First-principles data

Pb2MoO5 (C2/m), (100) surface, ending in O over Mo by r2SCAN => offset of occupied surface levels above the VB edge 0.13 eV, azimuthally averaged tensile surface stress 0.3 N/m